Calculated properties

formula	space group	case	functional	remark	work function [eV]	observed
MgAu5Cu4	P4/mmm	(101) surface, 12.4 Å film	HSE	-	4.35	-
NbMo<sub>4</sub> intermetallic	I4/m, tetragonal	(100) face, 3.5 Å thick	r²SCAN+rVV10	-	4.32	-
europium ruthenium arsenide EuRu<sub>2</sub>As<sub>2</sub>	-	(101)-cut slab, ~8 Å thick, outermost As replaced by P	GGA-PBEsol	-	4.58	-
In<sub>2</sub>Ga<sub>2</sub>PSb<sub>3</sub> (11-20) surface	R-3m, rhombohedral	9.9 Å thick	TASK	-	4.25	-
Mn<sub>2</sub>Ga<sub>5</sub> intermetallic	-	(100)-cut slab, ~9 Å thick, outermost Ga replaced by Sn	HSE	doubtful	4.09	-
iron monoboride (100) surface	Cmcm, orthorhombic	7.1 Å thick	GGA-PBEsol	-	4.77	FeB (Pnma): work function = 3.6 eV
neptunium palladium germanide NpPd<sub>2</sub>Ge<sub>2</sub>	I4/mmm, tetragonal	(100) face, 8.2 Å thick	PBEsol+SOC	-	4.09	-
Ti4InSnC2	P-6m2	(11-20) surface, 7.8 Å film	HSE	-	3.49	-